Relaxed structures from a DFT study of interstitial H in amorphous In-Ga-Mg oxide (In:Ga:Mg = 1:1:1)

They can include metastable forms and reference structures, such as a clean host or a free molecule. Learned potentials proposed many of the starting structures, and made any amorphous part.

A periodic cell (Ga22HIn22Mg22O88, charge -1), relaxed in HSE06:
155
Lattice="12.3626 0 0 0 12.3626 0 0 0 12.3626" pbc="T T T"
O 11.537 3.919 0.006
O 4.963 3.486 0.342
Mg 2.722 2.992 0.406
Ga 5.052 5.369 0.622
O 6.756 5.959 0.723
In 3.096 9.381 0.73
Ga 0.168 8.125 0.834
Ga 10.696 5.407 1.007
O 0.116 6.297 1.028
O 9.063 4.463 1.121
Mg 4.332 12.155 1.115
O 5.971 0.807 1.155
O 4.976 8.447 1.202
O 10.912 8.979 1.173
In 6.798 9.642 1.22
Mg 11.257 10.941 1.283
O 0.788 11.544 1.467
Mg 12.281 2.986 1.627
O 8.331 8.22 1.587
O 8.233 11.18 1.568
O 3.502 1.544 1.656
O 9.926 1.903 1.947
Ga 5.242 2.389 1.928
O 1.767 3.713 1.938
O 1.697 8.46 1.857
In 8.002 0.928 1.985
Mg 1.938 5.643 1.967
O 3.965 5.955 2.016
Mg 7.9 6.19 2.255
O 3.653 10.898 2.524
O 7.046 2.665 2.58
Ga 9.936 8.277 2.637
O 11.404 4.433 2.731
O 9.951 6.448 2.674
Ga 4.798 7.437 2.815
Mg 9.406 3.708 2.925
Ga 1.866 11.347 2.948
O 10.716 11.278 3.105
O 0.15 1.935 3.301
In 2.298 2.235 3.296
O 6.363 9.955 3.315
Ga 8.848 10.904 3.265
Ga 11.676 6.189 3.531
O 4.725 3.106 3.632
O 6.443 7.078 3.595
O 1.237 6.237 3.739
O 11.673 8.114 3.683
In 10.718 0.947 3.789
Mg 1.412 8.299 3.786
O 7.906 4.771 3.895
Ga 4.958 10.9 3.936
O 8.553 0.189 4.009
O 3.657 8.294 3.959
O 9.15 9.284 4.026
O 2.325 0.306 4.205
O 0.921 10.453 4.227
Ga 6.596 3.299 4.266
Mg 12.052 3.542 4.433
O 5.547 0.208 4.499
Mg 11.319 9.921 4.46
O 10.144 2.848 4.689
Mg 7.296 8.837 4.706
O 2.007 3.442 5.002
Ga 7.039 5.955 5.026
Mg 3.933 4.224 5.095
O 11.593 5.353 5.253
O 5.852 4.635 5.545
Ga 1.041 12.04 5.54
Mg 7.359 0.165 5.598
O 11.646 0.322 5.644
O 7.384 2.29 5.636
O 4.177 10.576 5.65
Ga 3.418 8.852 5.689
In 1.324 5.95 5.846
O 1.701 8.227 5.798
In 4.154 0.666 5.905
O 7.502 7.362 6.032
O 7.224 10.37 6.036
Ga 8.994 3.085 6.102
O 3.339 5.722 6.272
O 10.874 9.696 6.314
O 4.132 2.795 6.643
O 2.196 0.915 6.686
Ga 2.193 2.801 6.834
O 8.675 4.79 6.837
In 10.512 6 6.87
O 1.213 10.872 6.945
O 4.39 8.41 7.19
In 0.241 8.964 7.167
O 0.947 4.086 7.272
O 8.553 12.334 7.284
O 0.142 6.807 7.415
In 9.188 10.097 7.442
In 5.659 10.24 7.376
In 10.615 0.465 7.525
O 5.465 0.318 7.571
O 10.011 2.536 7.603
In 5.754 3.923 7.563
Ga 4.061 6.656 7.693
O 9.75 7.548 7.921
O 5.723 5.968 8.121
In 7.644 7.065 8.089
Mg 11.806 3.224 8.244
O 12.361 1.276 8.488
O 7.64 9.167 8.5
Mg 7.2 0.72 8.608
O 7.155 2.793 8.596
In 1.389 11.987 8.623
H 2.56 2.306 8.711
O 10.796 4.944 8.742
Mg 0.799 5.466 8.748
O 10.551 11.157 8.79
In 4.166 1.419 9.016
In 8.866 4.001 8.998
O 2.74 6.384 9.04
O 0.796 9.377 9.109
O 5.521 10.332 9.403
O 4.633 3.561 9.504
O 3.21 12.042 9.489
O 8.306 5.971 9.737
O 0.493 3.676 9.915
In 10.421 6.819 9.909
Ga 7.179 9.962 10.114
Mg 3.546 5.055 10.321
In 1.814 7.986 10.258
O 7.871 11.733 10.277
O 0.266 6.423 10.422
In 11.613 10.184 10.413
O 5.768 1.165 10.459
O 10.155 8.765 10.515
In 12.321 1.768 10.605
Mg 4.116 10.738 10.639
O 0.558 11.974 10.63
O 10.283 1.702 10.745
In 6.185 3.181 10.834
O 8.142 3.663 11.031
Ga 9.437 0.1 11.13
O 3.604 8.784 11.113
O 4.82 6.037 11.299
Ga 0.512 4.818 11.424
O 7.212 8.778 11.503
Mg 5.388 7.826 11.626
Ga 6.615 0.149 11.777
O 2.303 4.678 11.794
Mg 8.189 5.469 11.837
O 0.764 9.072 11.755
O 10.565 11.319 11.908
O 9.907 6.473 11.979
O 8.207 1.06 12.206
Mg 9.283 8.386 12.203
O 5.661 10.978 12.194
O 3.051 11.34 12.247
Ga 1.456 12.206 12.239
O 1.226 1.688 12.267
Mg 9.478 2.806 12.342

A periodic cell (Ga22HIn22Mg22O88, charge -1), relaxed in r2SCAN:
155
Lattice="12.3626 0 0 0 12.3626 0 0 0 12.3626" pbc="T T T"
O 11.475 3.938 0.012
Mg 9.335 2.857 0.096
Mg 2.685 2.944 0.42
O 4.9 3.471 0.401
In 3.105 9.189 0.437
Ga 5.09 5.322 0.653
O 6.721 6.136 0.7
Ga 0.216 8.245 0.885
Ga 10.679 5.452 1.012
O 10.931 9.081 1.082
O 9.018 4.542 1.163
O 0.094 6.439 1.23
O 4.991 8.46 1.228
In 6.805 9.71 1.241
Mg 4.275 12.066 1.231
O 5.936 0.711 1.332
Mg 11.053 11.075 1.289
O 0.625 11.591 1.424
O 3.44 1.471 1.634
Mg 12.252 2.903 1.611
O 8.354 8.284 1.583
O 8.313 11.203 1.621
Mg 1.941 5.507 1.843
Ga 5.177 2.337 1.923
O 9.914 1.938 1.974
O 1.74 3.607 1.987
O 3.98 5.937 2.016
O 1.679 8.982 2.005
In 7.982 0.936 2.087
Mg 7.934 6.26 2.244
O 7.016 2.726 2.518
Ga 9.981 8.331 2.583
O 11.414 4.426 2.686
O 9.977 6.501 2.662
Ga 1.748 10.811 2.653
Ga 4.853 7.419 2.807
O 3.598 11.052 2.782
Mg 9.448 3.774 2.945
O 10.634 11.289 3.173
O 0.123 1.867 3.329
In 2.266 2.098 3.314
Ga 11.773 6.237 3.381
O 6.445 10.103 3.38
Ga 8.748 10.903 3.394
O 4.656 3.059 3.587
O 6.521 7.139 3.587
O 11.767 8.172 3.565
O 1.327 6.24 3.656
In 10.678 0.95 3.847
O 7.943 4.829 3.825
Mg 1.517 8.219 3.81
O 3.675 8.223 3.94
O 9.191 9.243 4.048
O 8.492 0.236 4.107
Ga 6.553 3.435 4.138
Ga 4.947 10.92 4.094
O 0.848 10.574 4.21
Mg 12.095 3.584 4.393
Mg 11.293 9.88 4.451
O 10.137 2.899 4.697
Mg 7.318 8.809 4.674
O 5.523 0.186 4.767
O 2.363 0.636 4.848
O 1.845 3.544 4.89
Mg 3.861 4.369 4.86
Ga 7.148 5.965 5.06
O 11.611 5.446 5.156
O 5.799 4.733 5.347
Ga 0.909 11.98 5.447
Mg 7.313 0.29 5.71
O 11.551 0.31 5.712
O 7.281 2.501 5.664
Ga 3.566 8.572 5.738
In 1.279 5.987 5.806
O 1.752 8.258 5.788
O 4.425 10.25 5.779
O 3.346 5.913 5.968
In 4.062 0.852 6.063
Ga 8.988 3.214 6.086
O 7.321 7.423 6.111
O 7.518 10.248 6.137
O 11.007 9.554 6.309
O 3.986 3.097 6.447
Ga 2.1 2.931 6.648
O 8.601 4.981 6.622
In 10.535 6.023 6.821
O 1.394 11.005 6.894
In 5.942 3.491 7.189
O 0.803 4.09 7.203
In 0.413 9.036 7.21
O 4.483 8.107 7.301
O 8.292 0.295 7.385
O 0.135 6.844 7.422
In 9.232 9.629 7.417
In 5.868 9.79 7.37
In 10.347 0.438 7.53
Ga 4.218 6.296 7.537
O 5.396 1.052 7.643
O 2.423 1.352 7.583
O 9.914 2.623 7.595
O 9.655 7.524 7.901
O 5.785 5.518 8.052
In 7.587 6.772 8.094
Mg 11.763 3.141 8.205
O 12.108 1.175 8.538
H 3.084 4.473 8.453
O 2.852 5.404 8.649
O 7.465 8.91 8.615
O 10.771 4.906 8.682
Mg 0.676 5.431 8.726
O 10.266 11.037 8.661
In 1.31 11.985 8.681
Mg 6.962 0.592 8.811
O 7.093 2.881 8.788
In 3.984 1.406 9.179
In 8.93 3.815 9.23
O 0.716 9.745 9.15
O 5.71 10.803 9.199
O 3.085 12.062 9.731
O 8.366 5.874 9.794
O 4.126 3.341 9.854
O 0.536 3.586 9.89
In 10.426 6.778 9.932
In 2.017 8.113 9.952
Ga 7.172 10.019 10.112
In 11.413 10.336 10.299
O 0.122 6.317 10.411
O 7.851 11.777 10.375
Mg 3.381 5.041 10.539
O 10.159 8.759 10.48
O 5.731 1.171 10.556
In 12.19 1.747 10.645
Mg 4.285 10.815 10.632
O 10.113 1.873 10.695
In 6.029 3.278 10.73
O 0.442 12.017 10.697
O 4.024 8.858 10.967
Ga 9.32 0.242 11.166
O 7.99 3.672 11.189
O 4.884 5.906 11.265
Ga 0.432 4.768 11.374
O 7.267 8.853 11.522
Mg 5.581 7.704 11.685
O 1.194 8.813 11.818
Ga 6.563 0.224 11.895
Mg 8.166 5.495 11.869
O 10.466 11.431 11.862
O 2.161 4.777 12.022
O 9.878 6.523 12.017
Mg 9.273 8.441 12.178
O 5.666 11.006 12.213
Ga 1.442 12.209 12.25
O 8.148 1.132 12.321
O 1.138 1.706 12.299
O 3.013 11.276 12.342

A periodic cell (Ga22HIn22Mg22O88, charge -1), relaxed in HSE06:
155
Lattice="12.3626 0 0 0 12.3626 0 0 0 12.3626" pbc="T T T"
O 11.475 3.942 0.041
O 3.027 11.266 0.004
Mg 9.365 2.856 0.051
Mg 2.659 2.929 0.446
O 4.925 3.489 0.391
In 3.105 9.184 0.421
Ga 5.075 5.345 0.633
O 6.723 6.125 0.667
Ga 0.237 8.215 0.879
Ga 10.668 5.451 1.014
O 9.009 4.53 1.148
O 10.961 9.055 1.089
O 4.98 8.477 1.215
In 6.802 9.712 1.239
Mg 4.276 12.087 1.249
O 5.926 0.751 1.315
O 0.089 6.424 1.259
Mg 11.104 11.043 1.277
O 0.65 11.581 1.418
O 8.362 8.304 1.57
O 8.269 11.228 1.621
O 3.444 1.497 1.676
Mg 12.208 2.925 1.651
Ga 5.183 2.37 1.926
Mg 1.924 5.492 1.859
O 9.911 1.94 1.988
O 1.707 3.597 2.003
O 3.959 5.953 1.995
O 1.687 8.973 2.006
In 7.977 0.956 2.081
Mg 7.941 6.27 2.195
O 7.031 2.732 2.539
O 9.967 6.505 2.646
Ga 9.988 8.332 2.576
O 11.382 4.43 2.717
Ga 1.758 10.795 2.653
Ga 4.805 7.442 2.778
O 3.597 11.069 2.794
Mg 9.415 3.768 2.942
O 10.643 11.3 3.145
In 2.235 2.094 3.328
O 0.105 1.879 3.354
Ga 11.753 6.233 3.394
O 6.426 10.098 3.372
Ga 8.77 10.923 3.362
O 6.485 7.177 3.528
O 4.682 3.111 3.582
O 11.755 8.163 3.58
O 1.306 6.226 3.68
In 10.668 0.953 3.848
O 7.927 4.861 3.844
Mg 1.502 8.203 3.811
O 3.652 8.213 3.947
O 9.194 9.268 4.023
O 8.496 0.239 4.097
Ga 6.55 3.451 4.146
Ga 4.955 10.944 4.088
O 0.848 10.588 4.206
Mg 12.068 3.587 4.418
Mg 11.299 9.889 4.444
O 5.523 0.209 4.749
O 10.109 2.894 4.711
Mg 7.334 8.846 4.667
O 2.364 0.649 4.867
O 1.866 3.523 4.911
Mg 3.843 4.357 4.886
Ga 7.034 6.04 4.949
O 11.591 5.446 5.178
O 5.772 4.774 5.335
Ga 0.912 11.981 5.454
Mg 7.305 0.314 5.697
O 11.545 0.297 5.702
O 7.257 2.535 5.676
Ga 3.552 8.622 5.729
In 1.265 5.993 5.819
O 1.748 8.272 5.791
O 4.425 10.281 5.771
O 3.311 5.878 6.019
In 4.077 0.859 6.06
Ga 8.987 3.162 6.123
O 7.404 7.399 6.05
O 7.512 10.239 6.147
O 11.014 9.554 6.298
O 4.026 3.08 6.473
Ga 2.119 2.933 6.672
O 8.624 4.867 6.844
In 10.537 6.001 6.85
O 1.387 11.013 6.904
In 5.952 3.61 7.177
O 0.806 4.074 7.217
O 4.508 8.129 7.249
In 0.408 9.037 7.21
O 8.315 0.327 7.346
O 0.138 6.841 7.421
In 9.236 9.613 7.388
In 5.856 9.838 7.373
In 10.366 0.423 7.528
O 5.383 0.893 7.645
O 2.447 1.359 7.594
O 9.942 2.588 7.624
Ga 4.171 6.344 7.572
O 9.657 7.521 7.878
O 5.775 5.596 8.036
In 7.585 6.818 8.065
Mg 11.77 3.126 8.238
O 12.126 1.14 8.546
H 3.122 4.461 8.484
O 7.472 8.93 8.59
O 10.247 11.017 8.63
O 7.054 2.885 8.742
O 10.787 4.911 8.7
Mg 0.681 5.431 8.734
O 2.865 5.38 8.684
In 1.331 11.971 8.697
Mg 7.001 0.634 8.78
In 8.865 3.931 9.084
O 0.702 9.748 9.141
In 4.022 1.391 9.158
O 5.689 10.757 9.222
O 4.179 3.325 9.843
O 8.352 5.93 9.776
O 3.072 12.1 9.783
O 0.526 3.55 9.904
In 10.435 6.763 9.944
In 2.071 8.116 9.914
Ga 7.175 10.023 10.102
In 11.388 10.328 10.261
O 0.109 6.279 10.424
O 7.86 11.775 10.367
O 5.759 1.159 10.541
O 10.183 8.729 10.475
In 12.217 1.706 10.645
Mg 3.393 4.991 10.562
Mg 4.288 10.831 10.65
In 6.067 3.234 10.73
O 0.43 11.974 10.709
O 10.179 1.783 10.799
O 4.027 8.885 10.959
O 8.032 3.675 11.102
Ga 9.325 0.2 11.218
O 4.823 5.965 11.279
Ga 0.429 4.734 11.374
O 7.264 8.866 11.516
Mg 5.57 7.733 11.665
Mg 8.168 5.486 11.838
O 1.246 8.73 11.821
Ga 6.567 0.221 11.896
O 10.43 11.328 11.87
O 2.154 4.733 12.024
O 9.869 6.515 12.018
Mg 9.279 8.443 12.165
O 5.671 11.018 12.236
Ga 1.46 12.187 12.235
O 8.142 1.135 12.323
O 1.183 1.673 12.267

A periodic cell (Ga22HIn22Mg22O88, charge -1), relaxed in r2SCAN:
155
Lattice="12.3626 0 0 0 12.3626 0 0 0 12.3626" pbc="T T T"
O 11.55 3.917 0.007
O 4.859 3.383 0.438
Mg 2.728 2.904 0.47
Ga 5.06 5.253 0.644
In 3.095 9.102 0.574
O 6.713 6.004 0.685
Ga 10.671 5.376 1.015
Ga 0.165 8.175 0.966
O 9.023 4.44 1.108
O 0.133 6.348 1.145
O 5.932 0.679 1.246
O 10.896 9.009 1.163
In 6.761 9.597 1.159
Mg 4.279 12.009 1.183
O 4.946 8.421 1.283
Mg 11.053 11.01 1.284
O 0.626 11.533 1.4
Mg 12.239 2.856 1.616
O 8.315 8.178 1.564
O 8.262 11.112 1.561
O 3.436 1.385 1.669
Mg 1.936 5.457 1.895
In 7.973 0.874 2.037
O 9.916 1.864 1.951
Ga 5.195 2.264 1.953
O 1.739 3.554 2.015
O 3.963 5.914 2
O 1.624 8.903 2.086
Mg 7.875 6.168 2.263
O 7.02 2.661 2.559
Ga 9.9 8.245 2.608
O 11.39 4.361 2.703
O 9.952 6.414 2.651
Ga 1.718 10.775 2.67
O 3.582 10.923 2.702
Ga 4.858 7.371 2.841
Mg 9.393 3.659 2.918
O 10.615 11.214 3.152
O 0.115 1.778 3.282
In 2.24 2.001 3.327
O 6.397 9.998 3.32
Ga 8.701 10.817 3.324
Ga 11.682 6.13 3.471
O 4.665 2.949 3.621
O 6.51 7.064 3.635
O 11.693 8.071 3.649
O 1.234 6.165 3.684
In 10.658 0.876 3.823
O 7.954 4.759 3.882
Mg 1.419 8.137 3.863
O 8.501 0.143 4.038
Ga 4.971 10.941 3.996
O 3.64 7.997 4.087
O 9.128 9.184 4.051
Ga 6.575 3.295 4.25
O 0.823 10.534 4.235
Mg 12.079 3.463 4.397
Mg 11.248 9.838 4.423
O 5.568 0.229 4.547
O 10.158 2.816 4.688
Mg 7.251 8.77 4.723
O 2.419 0.504 4.811
Mg 3.886 4.187 4.873
O 1.802 3.385 4.969
Ga 7.162 5.893 5.137
H 3.511 6.551 5.115
O 11.564 5.332 5.237
O 5.812 4.659 5.407
Ga 0.944 11.939 5.475
Mg 7.32 0.221 5.636
O 7.398 2.295 5.591
O 11.647 0.4 5.708
O 4.266 10.466 5.685
O 3.296 5.832 5.753
In 1.221 5.908 5.845
O 1.665 8.287 5.816
Ga 3.427 8.81 5.758
In 4.178 0.811 5.957
Ga 8.968 3.141 6.05
O 7.297 10.375 6.005
O 7.352 7.37 6.171
O 10.905 9.748 6.292
O 4.043 2.982 6.48
Ga 2.17 2.876 6.747
O 8.636 4.888 6.689
In 10.47 6.061 6.849
O 1.268 10.981 6.999
O 4.383 8.322 7.226
In 0.242 9.031 7.208
O 8.523 0.099 7.3
O 1.014 4.176 7.326
In 9.177 10.26 7.334
O 0.13 6.847 7.427
In 5.726 10.108 7.385
O 2.543 1.234 7.539
O 5.496 0.392 7.555
In 10.577 0.598 7.555
O 9.928 2.654 7.625
In 5.393 4.259 7.571
O 9.787 7.631 7.941
Ga 4.496 6.71 8.188
Mg 11.795 3.31 8.274
In 7.7 7.32 8.262
O 12.297 1.393 8.548
O 7.718 9.427 8.525
Mg 7.148 0.846 8.647
O 6.881 3.052 8.56
O 10.785 4.974 8.718
O 10.564 11.226 8.718
In 1.382 12.108 8.687
Mg 0.816 5.527 8.766
In 8.737 4.062 8.952
In 4.194 1.255 9.055
O 2.768 6.341 9.101
O 5.856 7.4 9.219
O 0.781 9.396 9.178
O 5.496 10.545 9.365
O 4.143 3.29 9.557
O 8.371 6.003 9.775
O 3.094 12.111 9.835
O 0.617 3.731 9.949
In 10.472 6.798 9.927
Ga 7.106 10.082 10.148
In 1.862 7.95 10.207
In 11.528 10.278 10.328
O 7.837 11.835 10.275
Mg 3.317 4.877 10.376
O 0.259 6.43 10.447
O 5.842 1.275 10.455
O 10.256 8.738 10.553
O 0.468 11.979 10.646
In 12.265 1.839 10.671
In 5.972 3.4 10.706
Mg 4.127 10.672 10.695
O 10.219 1.755 10.762
O 8.019 3.66 10.999
O 3.767 8.617 11.002
Ga 9.365 0.154 11.144
Mg 5.601 7.499 11.137
O 4.98 5.516 11.152
Ga 0.504 4.861 11.473
O 7.267 8.815 11.476
Ga 6.556 0.227 11.798
Mg 8.194 5.445 11.835
O 1.107 8.857 11.925
O 10.461 11.31 11.864
O 2.257 4.774 12.034
O 9.921 6.465 12.007
O 5.653 10.983 12.13
Mg 9.275 8.399 12.183
Ga 1.455 12.147 12.22
O 8.166 1.076 12.28
O 1.218 1.65 12.274
Mg 9.313 2.79 12.334
O 2.99 11.15 12.349

A periodic cell (Ga22HIn22Mg22O88, charge -1), relaxed in HSE06:
155
Lattice="12.3626 0 0 0 12.3626 0 0 0 12.3626" pbc="T T T"
O 11.571 3.931 0.028
O 4.86 3.401 0.436
Mg 2.725 2.902 0.472
In 3.102 9.088 0.548
Ga 5.066 5.269 0.637
O 6.727 5.982 0.705
Ga 10.674 5.382 1.015
Ga 0.18 8.173 0.995
O 9.037 4.436 1.109
O 5.917 0.697 1.245
O 0.118 6.355 1.199
O 10.913 9.01 1.159
In 6.756 9.602 1.151
Mg 4.27 12.022 1.204
O 4.936 8.454 1.298
Mg 11.086 11.005 1.266
O 0.65 11.526 1.376
Mg 12.224 2.895 1.645
O 8.318 8.199 1.553
O 8.225 11.131 1.558
O 3.435 1.405 1.701
Mg 1.931 5.452 1.903
In 7.959 0.884 2.046
O 9.896 1.866 1.973
Ga 5.191 2.287 1.954
O 1.729 3.552 2.01
O 3.954 5.938 1.973
O 1.644 8.915 2.094
Mg 7.88 6.178 2.264
O 7.018 2.66 2.564
O 9.948 6.426 2.646
Ga 9.907 8.253 2.594
O 11.375 4.37 2.721
Ga 1.725 10.773 2.665
O 3.578 10.964 2.736
Ga 4.843 7.383 2.833
Mg 9.387 3.667 2.925
O 10.616 11.228 3.126
O 0.104 1.788 3.283
In 2.22 2.006 3.335
O 6.386 10.002 3.322
Ga 8.712 10.827 3.296
Ga 11.683 6.142 3.46
O 4.685 2.989 3.619
O 6.496 7.074 3.627
O 11.697 8.084 3.633
O 1.23 6.163 3.692
In 10.65 0.884 3.818
O 7.942 4.772 3.887
Mg 1.421 8.125 3.859
O 8.498 0.135 4.034
O 9.13 9.2 4.026
Ga 4.973 10.943 4.019
O 3.629 7.977 4.09
O 0.815 10.576 4.225
Ga 6.577 3.306 4.251
Mg 12.061 3.473 4.404
Mg 11.253 9.852 4.415
O 5.555 0.226 4.589
O 10.155 2.816 4.7
Mg 7.262 8.78 4.708
O 2.407 0.551 4.863
Mg 3.891 4.19 4.886
O 1.791 3.389 4.966
Ga 7.126 5.916 5.112
H 3.478 6.547 5.092
O 11.559 5.346 5.231
O 5.816 4.662 5.425
Ga 0.936 11.949 5.485
Mg 7.319 0.232 5.629
O 7.405 2.304 5.583
O 11.626 0.391 5.7
O 3.275 5.835 5.737
O 4.286 10.429 5.7
In 1.211 5.893 5.838
O 1.651 8.313 5.805
Ga 3.417 8.797 5.751
In 4.179 0.831 5.987
O 7.291 10.351 6.023
Ga 8.969 3.139 6.063
O 7.367 7.37 6.16
O 10.889 9.727 6.282
O 4.027 2.992 6.48
Ga 2.159 2.874 6.74
O 8.662 4.873 6.724
In 10.491 6.028 6.866
O 1.231 10.994 7.016
O 4.371 8.283 7.21
In 0.226 9.024 7.2
O 8.515 0.1 7.287
O 0.994 4.159 7.321
In 9.16 10.279 7.305
O 0.15 6.832 7.415
In 5.738 9.995 7.385
In 10.57 0.596 7.542
O 5.471 0.479 7.587
O 2.539 1.261 7.573
O 9.921 2.636 7.641
In 5.391 4.241 7.573
O 9.813 7.589 7.952
Ga 4.497 6.678 8.173
Mg 11.788 3.294 8.291
In 7.736 7.31 8.25
O 7.753 9.411 8.528
Mg 7.136 0.854 8.639
O 12.278 1.37 8.558
O 6.883 3.075 8.568
O 10.786 4.957 8.733
O 10.544 11.222 8.682
In 1.396 12.125 8.685
Mg 0.821 5.512 8.758
In 8.734 4.075 8.949
In 4.186 1.269 9.088
O 2.774 6.332 9.11
O 5.875 7.395 9.162
O 0.74 9.345 9.177
O 5.515 10.532 9.334
O 4.158 3.295 9.586
O 8.377 6.003 9.775
O 3.099 12.105 9.838
O 0.603 3.695 9.946
In 10.479 6.785 9.934
Ga 7.125 10.096 10.135
In 1.86 7.935 10.194
In 11.489 10.285 10.283
O 7.846 11.846 10.28
Mg 3.343 4.888 10.39
O 0.261 6.402 10.441
O 5.845 1.284 10.467
O 10.275 8.72 10.562
O 0.472 11.938 10.629
In 12.271 1.81 10.672
In 5.984 3.399 10.709
Mg 4.155 10.672 10.683
O 10.242 1.741 10.82
O 8.02 3.663 10.997
O 3.773 8.623 10.971
Mg 5.597 7.524 11.066
Ga 9.357 0.157 11.179
O 5 5.544 11.151
Ga 0.513 4.829 11.45
O 7.255 8.825 11.461
Ga 6.551 0.238 11.809
Mg 8.195 5.442 11.841
O 10.46 11.296 11.856
O 2.258 4.761 12.023
O 9.92 6.459 12.006
O 1.166 8.77 11.951
O 5.665 10.993 12.123
O 1.278 1.62 12.21
Mg 9.274 8.391 12.174
Ga 1.478 12.123 12.188
O 8.158 1.081 12.295
Mg 9.305 2.79 12.345
O 3.012 11.136 12.354
